Simulation summary

With r²SCAN+rVV10, we obtain for wurtzite ZnO(0001) hydroxylated with 5.6 bridging OH per nm², after substitution of 1.8 OH per nm² by Br (cell area 1.08 nm²) (remark: a rebuilt layer, which a real surface needn't reach; from a provisional projection; the polar slab has an unscreened field) an ICOHP(Br-Zn), mean for added Br bonded to 2 Zn of -1.20 eV and a mean Br-Zn bond order (ICOBI) for added Br bonded to 2 Zn of 0.21.